Relaxed structures from a DFT study of a Si vacancy near the interface of SiO2 on relaxed Si0.75Ge0.25(001)

They can include metastable forms and reference structures, such as a clean host or a free molecule. Learned potentials proposed many of the starting structures, and made any amorphous part.

A periodic cell (Ge48H8O144Si223, charge -1, net moment 1 μB), relaxed in HSE06:
423
Lattice="10.9898 10.9898 0 -10.9898 10.9898 0 0.0872 0.6446 30.3031" pbc="T T T"
H -8.285 8.321 0.096
H 2.693 8.345 0.071
O -0.419 5.295 0.177
O -0.407 16.261 0.168
O -0.078 0.342 0.349
O -0.105 11.353 0.337
O -5.7 9.103 0.448
O 5.279 9.096 0.437
O -7.479 10.924 0.424
O 3.489 10.91 0.469
Ge 1.686 7.327 0.592
Ge -4.397 12.188 0.574
Ge 6.532 12.205 0.601
Ge 1.687 18.292 0.599
Si 4.673 4.712 0.743
Si 4.656 15.695 0.75
Si 0.955 1.513 0.841
Si -4.441 6.246 0.775
Si -1.152 10.192 0.827
Si 9.843 10.184 0.821
Si 0.932 12.512 0.849
Si -4.429 17.244 0.779
Si -1.511 4.362 0.93
Si -1.508 15.351 0.937
Si -5.236 8.222 1.76
Si 5.751 8.229 1.754
Si -8.256 11.378 1.83
Si 2.849 5.7 1.915
Si 2.687 11.379 1.857
Si 2.837 16.669 1.94
Si 0.07 8.503 1.981
Si -5.416 13.892 1.967
Si 5.496 13.888 2.019
Si 0.073 19.475 1.973
Si -2.807 11.198 2.096
Si 8.176 11.215 2.061
Si -0.163 2.963 2.188
Si -0.182 13.948 2.214
Si -2.813 5.637 2.307
Si -2.8 16.633 2.312
Si 4.177 7.117 3.248
Si 1.437 4.32 3.283
Si -6.81 7.101 3.254
Si -4.056 9.651 3.306
Si 6.915 9.689 3.282
Si -9.467 9.819 3.254
Si 1.49 9.839 3.302
Si -6.842 12.586 3.301
Si 1.403 15.307 3.326
Si -1.337 7.136 3.357
Si 4.026 12.61 3.366
Si -1.34 18.132 3.37
Si -1.48 1.564 3.485
Si -1.489 12.551 3.524
Si -4.082 15.128 3.509
Si 6.883 15.127 3.5
Ge 5.458 11.114 4.623
Ge 0.057 0.153 4.669
Si 2.8 2.965 4.676
Ge 0.04 5.679 4.678
Ge 5.484 5.665 4.685
Si -8.146 8.462 4.663
Si 2.828 8.459 4.67
Si 8.306 8.484 4.735
Ge -5.451 11.112 4.657
Ge 5.457 16.62 4.701
Ge 0.023 16.679 4.722
Si -2.681 8.431 4.768
Ge 0.008 11.135 4.751
Si 2.641 13.935 4.816
Si -2.737 2.899 4.899
Si -2.734 13.894 4.944
Ge 1.438 1.579 6.079
Si -1.321 4.304 6.129
Si 4.144 4.285 6.104
Ge -4.074 7.008 6.094
Ge 1.452 7.067 6.077
Ge 6.891 7.106 6.072
Si -6.825 9.781 6.086
Si 4.093 9.824 6.098
Si 9.671 9.806 6.115
Ge 6.841 12.474 6.147
Si 4.076 15.277 6.127
Ge 1.445 18.094 6.083
Si -1.349 9.763 6.172
Si -1.359 15.328 6.194
Ge -4.027 12.414 6.251
Ge 1.178 12.604 6.325
Si -5.466 8.412 7.445
Si 5.488 8.479 7.448
Si 0.049 2.941 7.47
Si -2.692 5.643 7.491
Si 2.805 5.658 7.464
Si 0.051 8.403 7.483
Si 8.302 11.146 7.489
Si -8.161 11.168 7.454
Si 2.725 11.164 7.501
Si -5.449 13.914 7.463
Si 5.465 13.909 7.481
Si -2.723 16.742 7.455
Si 2.753 16.658 7.482
Si 0.045 19.451 7.482
Si -2.523 11.139 7.681
Si -0.32 13.993 7.853
Si -1.332 1.571 8.81
Si 1.446 4.277 8.81
Si -1.346 7.043 8.823
Si 4.165 7.06 8.79
Si -4.034 9.729 8.776
Si -9.529 9.803 8.816
Si 6.912 9.788 8.808
Si -6.815 12.559 8.813
Si 4.095 12.559 8.831
Si 6.915 15.241 8.806
Si -3.993 15.268 8.765
Si 1.377 15.302 8.846
Si 4.141 18.047 8.796
Si -1.345 18.089 8.821
Si 1.398 9.764 8.86
Si -2.287 13.959 9.797
Ge -0.198 11.232 9.929
Ge -5.367 11.174 10.141
Ge -5.427 16.639 10.14
Ge 0.027 5.625 10.178
Si -2.717 8.399 10.183
Si 2.812 8.406 10.184
Si -8.135 8.464 10.183
Ge -10.927 11.179 10.193
Ge 5.523 11.177 10.182
Si -8.158 13.932 10.171
Si 2.751 13.932 10.19
Si 8.309 13.913 10.182
Ge 5.504 16.632 10.161
Ge 0.062 16.729 10.211
Si -2.714 19.449 10.174
Ge -3.78 12.603 11.357
Si -6.756 9.815 11.546
Si -1.307 9.753 11.478
Ge 1.34 12.517 11.495
Si -6.788 15.268 11.542
Si -1.295 15.274 11.518
Si -1.351 20.785 11.54
Si -1.338 4.255 11.588
Ge -4.082 7.03 11.579
Ge 1.461 6.993 11.575
Si 4.163 9.773 11.557
Ge -9.513 12.593 11.608
Ge 6.943 12.57 11.609
Si 4.128 15.267 11.558
Ge -4.069 18.057 11.571
Ge 1.485 18.082 11.599
Si -5.286 13.972 12.804
Si -2.702 5.629 12.93
Si -0.003 8.374 12.851
Si -2.591 11.141 12.875
Si -8.082 11.179 12.918
Si 2.815 11.172 12.876
Si 0.061 13.954 12.943
Si 5.538 13.996 12.942
Si -2.675 16.631 12.881
Si 0.002 19.421 12.885
Si 0.06 2.965 12.995
Si 2.83 5.582 12.96
Si -5.468 8.424 12.954
Si 5.506 8.426 12.957
Si 8.341 11.154 12.958
Si 2.803 16.605 12.971
Si 1.386 9.762 14.1
Si 1.416 20.791 14.122
Si -3.972 9.752 14.212
Si -6.626 12.591 14.191
Si 4.23 12.569 14.243
Si -1.311 17.97 14.239
Si -1.317 6.968 14.251
Si 4.091 7.048 14.283
Si 6.984 9.731 14.263
Si -1.306 12.577 14.268
Si 9.675 12.579 14.312
Si -4.068 15.377 14.293
Si 6.881 15.376 14.342
Si 4.096 18.047 14.287
Si 1.477 4.261 14.4
Si 1.45 15.25 14.384
Si 2.647 8.416 15.539
Si 2.659 19.413 15.546
Si -2.63 8.377 15.6
Ge 0.101 11.135 15.584
Ge -5.259 11.17 15.596
Ge 5.678 11.171 15.611
Si -2.671 13.992 15.584
Si 8.296 13.994 15.615
Si -2.626 19.356 15.615
Ge 0.118 22.142 15.61
Ge 5.505 5.804 15.732
Si -8.075 13.813 15.656
Si 2.838 13.814 15.704
Ge 0.077 5.71 15.783
Ge 0.074 16.71 15.771
Ge 5.482 16.806 15.767
Ge -7.191 10.154 16.646
Ge 3.758 10.147 16.67
Si -0.856 9.344 16.804
Si -8.913 11.822 16.777
Si 2.028 11.813 16.802
Si -0.844 20.336 16.808
Si 0.877 7.693 16.944
Si 0.886 18.683 16.942
Si -3.85 12.57 16.968
Si 7.112 12.561 16.981
Si -6.75 15.224 17.025
Si 4.207 15.222 17.04
Si 6.917 7.235 17.103
Si -4.075 7.251 17.103
Ge -1.218 15.116 17.137
Ge -1.22 4.119 17.152
H -0.224 3.049 17.616
H -0.206 14.06 17.597
O -2.63 11.97 17.919
O 8.338 11.952 17.919
O 3.3 5.056 18.139
O -3.415 6.124 18.066
H 3.951 9.745 18.123
H -6.992 9.772 18.104
O -3.438 17.091 18.075
O -4.646 8.382 18.163
O 6.334 8.368 18.156
Si -5.496 13.622 18.221
Si 5.464 13.614 18.23
O 3.281 16.04 18.166
O -1.254 9.774 18.355
O -9.099 11.683 18.442
O -1.247 20.764 18.357
O 1.847 11.676 18.469
O 1.096 7.588 18.599
O -6.614 12.491 18.634
O 4.338 12.488 18.635
O 1.103 18.572 18.597
Si -2.247 5.393 18.899
Si -2.245 16.382 18.895
Si -2.14 10.931 19.049
Si 8.844 10.922 19.05
O 0.897 5.1 19.277
O 0.877 16.089 19.293
O 2.274 2.958 19.359
Si 2.393 4.532 19.373
O -1.224 6.539 19.447
Si -8.051 12.498 19.368
Si 2.906 12.493 19.382
O 2.245 13.944 19.39
Si 2.371 15.517 19.397
O -1.231 17.546 19.423
Si 0.376 6.585 19.645
Si -4.512 9.046 19.631
Si 6.471 9.033 19.625
O -4.912 14.148 19.639
Si 0.367 17.582 19.643
O -3.489 10.287 19.666
O 7.501 10.267 19.666
O 6.043 14.138 19.65
O -5.967 9.569 20.147
O 5.02 9.567 20.143
O -2.937 4.71 20.207
O -1.259 11.676 20.203
O 9.721 11.676 20.202
O -2.912 15.705 20.218
O -3.994 7.977 20.748
O 6.986 7.963 20.741
Si -4.364 15.193 20.716
Si 6.606 15.186 20.716
O 2.994 4.923 20.809
O 2.973 15.917 20.832
O 3.807 7.382 20.886
O 3.169 12.045 20.901
O -7.807 12.052 20.89
O -5.438 16.391 20.854
O 5.537 16.388 20.857
O 3.802 18.373 20.891
O 0.761 6.886 21.181
O 0.744 17.889 21.179
Si 4.121 5.887 21.402
Si -6.777 8.867 21.369
Si 4.213 8.866 21.367
Si 4.111 16.878 21.41
Si -0.693 11.322 21.68
Si 10.304 11.325 21.675
O -8.089 9.674 21.825
O 2.899 9.667 21.829
O -0.993 9.758 21.9
O -10.088 11.512 21.901
O 0.894 11.498 21.923
O -0.973 20.747 21.897
Si -8.51 11.223 22.076
Si 2.473 11.213 22.088
O -4.219 14.421 22.117
O 6.764 14.415 22.117
Si 6.748 8.036 22.345
Si -4.242 8.035 22.351
O -5.706 8.703 22.594
O 5.284 8.704 22.591
Si 0.445 6.646 22.741
Si 0.436 17.637 22.74
O -1.48 12.176 22.797
O 9.523 12.174 22.799
O 4.029 5.833 23.009
O -4.134 6.551 22.951
O 4.028 16.827 23.018
O -4.127 17.548 22.955
O -0.854 7.507 23.11
O -3.144 8.93 23.1
O 7.848 8.942 23.077
O -0.862 18.496 23.116
O -0.055 5.164 23.16
Si -1.54 8.939 23.163
O -0.061 16.154 23.155
Si -1.538 19.933 23.155
O -7.977 11.618 23.548
O 1.759 6.996 23.625
O 3.012 11.609 23.558
Si -4.613 14.078 23.639
Si 6.378 14.067 23.64
O 1.753 17.985 23.623
O -5.951 13.203 23.747
O 5.035 13.198 23.756
Si 3.101 6.325 24.242
Si -1.889 12.845 24.206
Si 9.105 12.842 24.207
O 7.534 13.139 24.241
O -3.455 13.16 24.25
Si 3.092 17.314 24.247
O -1.068 3.205 24.4
Si -3.946 5.874 24.406
O -1.054 14.188 24.4
Si -3.945 16.868 24.408
Si -0.948 4.793 24.464
O -4.766 15.473 24.454
O 6.236 15.461 24.456
Si -0.947 15.777 24.461
O -2.386 5.521 24.555
O -1.14 9.532 24.574
Si -7.034 12.386 24.618
Si 3.95 12.384 24.626
O -2.389 16.496 24.555
O -1.148 20.529 24.567
O 3.902 7.397 25.146
O 2.775 5.046 25.154
O 2.762 16.033 25.155
O 3.889 18.385 25.156
O -7.937 13.457 25.409
O 3.044 13.457 25.411
O -4.513 6.926 25.508
O -1.602 11.909 25.477
O 9.404 11.913 25.482
O -4.504 17.925 25.511
O -6.348 11.425 25.74
O -0.176 5.2 25.815
Si -0.943 10.491 25.814
O 4.631 11.428 25.754
O -0.177 16.188 25.812
Si -0.934 21.479 25.81
O 0.65 10.637 26.02
O 0.662 21.612 26.011
Si 3.154 3.872 26.18
Si -5.87 7.515 26.209
Si 5.124 7.521 26.208
Si 3.148 14.862 26.183
O -5.772 9.059 26.684
O 5.214 9.063 26.694
O -6.399 15.07 26.884
O 4.588 15.074 26.88
O -1.615 9.86 27.143
Si -6.504 10.462 27.051
Si 4.47 10.462 27.062
O -1.601 20.84 27.138
O -8.086 10.245 27.298
O 2.888 10.23 27.299
O 2.142 3.865 27.411
Si -0.434 5.119 27.399
Si -9.565 10.839 27.417
Si 1.416 10.841 27.426
O 2.146 14.855 27.421
Si -0.432 16.104 27.396
O 4.863 6.61 27.516
O 4.861 17.599 27.523
O -1.929 5.632 27.753
O -9.648 12.399 27.754
O 1.358 12.4 27.772
O -1.925 16.618 27.757
O -0.287 3.591 27.961
O -0.286 14.575 27.956
Si -5.863 16.081 28.023
Si 5.124 16.078 28.025
O 0.649 6.12 28.085
O 0.654 17.104 28.077
O -4.3 15.704 28.158
O 6.687 15.699 28.153
Si 1.165 2.92 28.253
Si 1.167 13.911 28.263
O 0.601 10.016 28.548
O -5.94 11.073 28.46
O 5.013 11.081 28.476
O 0.617 20.997 28.541
Si -0.957 9.54 28.582
Si -0.941 20.521 28.577
Si -3.059 5.421 28.884
Si -3.055 16.413 28.89
O -0.919 7.985 28.951
O -0.906 18.968 28.956
Si 0.278 6.98 29.412
Si 0.287 17.955 29.41
O -6.568 15.934 29.471
O 4.421 15.925 29.475
O -3.632 6.793 29.565
H -3.591 13.363 29.645
O -3.62 17.791 29.568
O -1.768 10.313 29.738
O 9.237 10.312 29.726
H 7.276 13.45 29.671
O 1.541 2.97 29.813
O 1.53 13.973 29.826
O -2.442 4.465 30.053
Si -5.926 11.202 30.106
Si 5.032 11.201 30.122
O -2.447 15.458 30.063

A periodic cell (Ge48H8O144Si223, charge -2), relaxed in HSE06:
423
Lattice="10.9898 10.9898 0 -10.9898 10.9898 0 0.0872 0.6446 30.3031" pbc="T T T"
H -8.288 8.344 0.07
H 2.683 8.374 0.092
O -0.401 5.297 0.172
O -0.403 16.271 0.161
O -0.117 0.39 0.336
O -0.102 11.368 0.335
O 5.281 9.118 0.446
O -7.497 10.949 0.41
O -5.711 9.132 0.465
O 3.488 10.931 0.465
Ge 1.679 7.352 0.612
Ge -4.408 12.213 0.574
Ge 6.549 12.219 0.597
Ge 1.693 18.316 0.593
Si 4.664 4.734 0.744
Si 0.932 1.544 0.839
Si -4.438 6.279 0.783
Si -1.155 10.215 0.835
Si 9.834 10.211 0.825
Si 0.932 12.531 0.85
Si 4.669 15.718 0.752
Si -4.438 17.266 0.775
Si -1.51 15.37 0.934
Si -1.512 4.41 0.953
Si -5.236 8.246 1.77
Si 5.742 8.246 1.766
Si -8.281 11.402 1.816
Si 2.843 5.721 1.926
Si 2.693 11.407 1.859
Si 2.848 16.693 1.93
Si 0.065 8.534 2.001
Si -5.428 13.917 1.966
Si 5.528 13.913 2.008
Si 0.075 19.506 1.96
Si -2.813 11.225 2.094
Si 8.168 11.223 2.081
Si -0.176 2.993 2.201
Si -0.182 13.969 2.211
Si -2.801 5.708 2.329
Si -2.804 16.661 2.3
Si 1.414 4.36 3.299
Si -6.806 7.122 3.257
Si 4.167 7.14 3.262
Si -4.06 9.681 3.312
Si 6.911 9.691 3.303
Si -9.469 9.839 3.253
Si 1.483 9.873 3.316
Si -6.882 12.62 3.28
Si 4.061 12.63 3.348
Si 1.42 15.329 3.304
Si -1.336 18.161 3.349
Si -1.348 7.219 3.418
Si -1.483 1.579 3.495
Si -4.083 4.173 3.495
Si -1.496 12.578 3.521
Si -4.089 15.158 3.5
Ge -5.51 11.127 4.608
Ge 5.46 11.126 4.637
Ge 0.05 0.16 4.676
Si 2.771 2.992 4.678
Ge -5.506 5.667 4.7
Ge 0.029 5.733 4.709
Ge 5.473 5.681 4.692
Si -8.153 8.473 4.665
Si 2.818 8.489 4.684
Si 8.305 8.474 4.747
Ge 0.028 16.703 4.681
Si -2.677 8.551 4.846
Ge 0.005 11.18 4.765
Si 2.692 13.966 4.776
Si -2.733 2.924 4.906
Si -2.747 13.922 4.932
Ge 1.426 1.589 6.085
Si -1.324 4.332 6.143
Si 4.094 4.329 6.103
Ge -4.065 7.057 6.105
Ge 6.909 7.075 6.096
Ge 1.414 7.151 6.117
Si -6.838 9.797 6.082
Si 4.102 9.827 6.119
Si 9.674 9.798 6.12
Si -1.318 15.342 6.145
Si 4.109 15.301 6.115
Ge 1.448 18.09 6.075
Ge -4.153 12.47 6.161
Ge 6.852 12.486 6.152
Si -1.394 9.956 6.296
Ge 1.258 12.643 6.261
Si -5.506 13.949 7.444
Si 0.043 2.955 7.477
Si -2.689 5.68 7.502
Si 2.773 5.706 7.473
Si -5.462 8.453 7.456
Si 0.009 8.511 7.53
Si 5.499 8.462 7.452
Si 8.306 11.142 7.491
Si -8.178 11.169 7.459
Si 2.735 11.188 7.504
Si 5.479 13.925 7.483
Si -2.715 16.669 7.465
Si 2.789 16.675 7.475
Si 0.038 19.426 7.485
Si -0.21 13.999 7.728
Si -2.721 11.403 7.753
Si -1.331 1.571 8.812
Si 1.437 4.296 8.815
Si 4.19 7.038 8.809
Si -6.834 7.078 8.795
Si -1.355 7.088 8.839
Si -9.538 9.785 8.815
Si -4.074 9.795 8.804
Si 6.926 9.769 8.809
Si -6.831 12.558 8.814
Si 4.117 12.566 8.836
Si -3.869 15.061 8.752
Si 1.423 15.299 8.806
Si 6.925 15.261 8.81
Si -1.343 18.037 8.815
Si 1.363 9.868 8.908
Si -2.072 13.351 9.461
Ge -0.156 11.379 10.137
Ge -5.352 16.532 10.086
Si -2.676 2.929 10.181
Ge 0.021 5.65 10.179
Si -8.169 8.425 10.191
Si 2.811 8.431 10.177
Si -2.711 8.466 10.187
Ge -5.437 11.165 10.202
Ge 5.539 11.165 10.179
Si -8.17 13.933 10.168
Si 2.776 13.936 10.193
Ge 0.031 16.627 10.195
Ge 5.519 16.654 10.167
Si -2.706 19.406 10.164
Ge 0.057 22.153 10.191
Ge -3.781 12.569 11.35
Si -1.306 15.008 11.343
Si -1.3 9.78 11.533
Si -6.766 15.241 11.53
Ge -4.037 17.971 11.548
Si -1.351 20.753 11.53
Si -1.336 4.264 11.585
Ge 1.472 7.002 11.575
Ge -4.067 7.064 11.575
Si 4.198 9.748 11.562
Si -6.81 9.776 11.564
Ge 1.457 12.524 11.606
Ge -9.52 12.582 11.603
Ge 6.956 12.562 11.605
Si 4.148 15.271 11.558
Ge 1.447 18.011 11.577
Si -5.295 13.912 12.8
Si -2.623 16.473 12.774
Si -2.697 5.642 12.924
Si 2.845 5.567 12.938
Si 0.007 8.371 12.865
Si 5.54 8.367 12.93
Si -2.639 11.117 12.917
Si 2.896 11.143 12.93
Si 8.348 11.13 12.947
Si -8.113 11.155 12.93
Si 5.554 13.988 12.942
Si -0.009 19.371 12.871
Si 0.058 2.958 12.986
Si -5.479 8.416 12.966
Si 0.074 13.937 12.954
Si 2.798 16.582 12.971
Si 1.411 9.748 14.112
Si 1.391 20.754 14.119
Si 6.999 9.691 14.244
Si -6.642 12.562 14.198
Si -1.32 17.875 14.179
Si -1.304 6.96 14.259
Si 4.106 7.022 14.271
Si -3.982 9.718 14.254
Si -1.302 12.547 14.267
Si 4.281 12.555 14.275
Si 9.676 12.563 14.301
Si -4.057 15.33 14.255
Si 6.893 15.375 14.334
Si 4.09 18.027 14.285
Si 1.485 4.247 14.386
Si 1.455 15.227 14.394
Si 2.668 8.39 15.541
Si 2.654 19.393 15.543
Si -2.624 8.348 15.622
Ge -5.275 11.147 15.616
Ge 0.112 11.118 15.589
Ge 5.715 11.132 15.621
Si -2.669 13.963 15.575
Si 8.301 13.981 15.604
Si -2.616 19.289 15.57
Ge 0.103 22.117 15.606
Si -8.089 13.787 15.655
Si 2.853 13.793 15.711
Ge -5.467 16.757 15.706
Ge 0.09 5.692 15.778
Ge 0.077 16.687 15.761
Ge 5.484 16.791 15.763
Ge -7.21 10.132 16.658
Ge 3.776 10.125 16.668
Si -0.842 9.325 16.809
Si -8.931 11.801 16.781
Si 2.044 11.79 16.805
Si -0.856 20.298 16.783
Si 0.892 7.673 16.941
Si 0.88 18.66 16.931
Si 7.131 12.541 16.977
Si -3.847 12.552 16.969
Si -6.748 15.2 17.006
Si 4.219 15.206 17.039
Ge -1.214 4.102 17.142
Si -4.07 7.224 17.112
Ge -1.219 15.092 17.123
Si -4.068 18.197 17.083
H -0.222 3.032 17.616
H -0.21 14.039 17.601
O -2.627 11.951 17.923
O 8.362 11.955 17.926
O 3.311 5.039 18.13
O -3.433 6.092 18.088
O 6.348 8.351 18.138
H -7.029 9.737 18.116
H 3.963 9.727 18.122
O -3.439 17.073 18.073
O -4.644 8.361 18.169
Si -5.499 13.604 18.212
Si 5.481 13.6 18.222
O 3.301 16.032 18.17
O -1.274 20.723 18.333
O -1.234 9.761 18.363
O -9.111 11.671 18.451
O 1.87 11.656 18.476
O 1.109 7.568 18.601
O -6.615 12.466 18.619
O 4.364 12.47 18.642
O 1.095 18.551 18.59
Si -2.242 5.37 18.896
Si -2.246 16.353 18.881
Si -2.128 10.915 19.049
Si 8.851 10.898 19.037
O 0.905 5.08 19.271
O 0.887 16.065 19.288
O 2.287 2.945 19.366
Si 2.404 4.518 19.363
O -1.218 6.521 19.434
Si -8.047 12.482 19.362
Si 2.93 12.479 19.381
O 2.269 13.93 19.388
Si 2.385 15.504 19.393
O -1.232 17.512 19.426
Si 0.382 6.564 19.636
Si -4.504 9.031 19.631
Si 6.477 9.018 19.605
O -4.951 14.139 19.643
O 6.064 14.13 19.642
Si 0.366 17.555 19.633
O -3.474 10.266 19.672
O 7.501 10.258 19.656
O 5.027 9.552 20.129
O -2.918 4.695 20.219
O -5.956 9.563 20.151
O 9.738 11.634 20.194
O -1.253 11.666 20.206
O -2.919 15.674 20.203
O 6.993 7.954 20.729
Si -4.374 15.182 20.705
Si 6.617 15.179 20.71
O 3 4.918 20.802
O -3.99 7.965 20.754
O 2.98 15.909 20.831
O 3.804 7.378 20.881
O -7.788 12.04 20.886
O 3.189 12.042 20.907
O -5.432 16.395 20.853
O 5.546 16.381 20.851
O 3.809 18.367 20.889
O 0.758 6.862 21.177
O 0.746 17.863 21.171
Si 4.123 5.884 21.394
Si -6.77 8.861 21.368
Si 4.219 8.861 21.356
Si 4.118 16.871 21.404
Si -0.682 11.324 21.683
Si 10.32 11.324 21.673
O -8.082 9.668 21.828
O 2.91 9.665 21.828
O -0.984 9.762 21.92
O -10.073 11.518 21.894
O 0.905 11.497 21.92
O -0.944 20.752 21.936
Si -8.498 11.22 22.072
Si 2.484 11.211 22.088
O -4.227 14.417 22.111
O 6.76 14.412 22.116
Si 6.756 8.032 22.331
Si -4.239 8.029 22.354
O -5.703 8.697 22.597
O 5.293 8.699 22.579
Si 0.438 6.631 22.736
Si 0.434 17.617 22.73
O -1.462 12.191 22.795
O 9.541 12.201 22.78
O 4.029 5.833 23.002
O -4.132 6.545 22.956
O 4.035 16.823 23.013
O -4.119 17.547 22.951
O -0.859 7.496 23.1
O -3.142 8.926 23.103
O 7.855 8.942 23.061
O -0.866 18.477 23.1
O -0.064 5.153 23.166
Si -1.537 8.93 23.17
O -0.066 16.137 23.156
Si -1.533 19.917 23.166
O -7.972 11.615 23.548
O 1.752 6.986 23.62
O 3.015 11.605 23.563
Si -4.615 14.079 23.633
Si 6.378 14.065 23.637
O 1.749 17.969 23.614
O -5.953 13.205 23.75
O 5.038 13.195 23.756
Si 3.1 6.324 24.233
Si -1.888 12.845 24.206
Si 9.111 12.843 24.196
O 7.54 13.139 24.23
O -3.454 13.161 24.239
Si 3.094 17.309 24.238
O -1.066 3.202 24.434
Si -3.951 5.871 24.412
O -1.057 14.185 24.432
O -4.768 15.473 24.45
Si -3.947 16.87 24.405
Si -0.952 4.793 24.477
O 6.233 15.456 24.46
Si -0.95 15.776 24.469
O -2.392 5.516 24.565
O -1.139 9.503 24.591
Si -7.035 12.387 24.619
Si 3.954 12.382 24.628
O -2.392 16.495 24.559
O -1.163 20.471 24.601
O 2.781 5.046 25.148
O 3.895 7.404 25.135
O 3.883 18.389 25.145
O 2.776 16.03 25.152
O -7.941 13.457 25.409
O 3.052 13.456 25.417
O -4.523 6.926 25.508
O -1.617 11.89 25.468
O 9.397 11.886 25.452
O -4.512 17.929 25.503
O -6.35 11.429 25.743
O -0.18 5.222 25.821
Si -0.948 10.481 25.818
O 4.64 11.429 25.755
O -0.178 16.206 25.812
Si -0.944 21.461 25.814
O 0.644 10.641 26.021
O 0.652 21.603 26.013
Si 3.15 3.873 26.18
Si -5.882 7.52 26.205
Si 5.116 7.525 26.2
Si 3.155 14.863 26.187
O -5.789 9.063 26.684
O 5.203 9.065 26.693
O -6.405 15.067 26.89
O 4.593 15.073 26.89
Si -6.513 10.47 27.056
Si 4.47 10.468 27.066
O -1.618 9.861 27.152
O -1.615 20.854 27.152
O -8.097 10.267 27.303
O 2.884 10.251 27.298
O 2.129 3.874 27.401
Si -0.436 5.147 27.407
Si -9.58 10.852 27.419
Si 1.41 10.855 27.426
O 2.143 14.865 27.417
Si -0.437 16.127 27.397
O 4.848 6.611 27.504
O 4.845 17.604 27.516
O -9.676 12.416 27.741
O -1.929 5.66 27.767
O 1.34 12.416 27.763
O -1.932 16.64 27.753
O -0.299 3.616 27.963
O -0.29 14.598 27.957
Si -5.871 16.088 28.024
Si 5.124 16.089 28.03
O 0.652 6.147 28.084
O 0.65 17.13 28.071
Si 1.15 2.936 28.249
O -4.305 15.72 28.153
O 6.692 15.729 28.158
Si 1.161 13.927 28.261
O -5.944 11.078 28.463
O 5.016 11.087 28.477
O 0.605 21.018 28.549
Si -0.958 9.552 28.594
O 0.6 10.029 28.55
Si -0.952 20.538 28.591
Si -3.062 5.457 28.898
Si -3.063 16.435 28.887
O -0.919 7.999 28.968
O -0.912 18.985 28.966
Si 0.287 7 29.421
Si 0.288 17.975 29.412
O 4.413 4.961 29.47
O 4.425 15.94 29.479
O -3.636 6.834 29.566
H -3.61 13.387 29.64
O -3.636 17.812 29.557
O -1.767 10.332 29.743
O 9.221 10.33 29.734
H 7.321 13.435 29.666
O 1.531 2.99 29.806
O 1.53 13.985 29.821
O -2.458 4.515 30.083
Si -5.938 11.225 30.111
Si 5.034 11.221 30.126
O -2.45 15.481 30.057
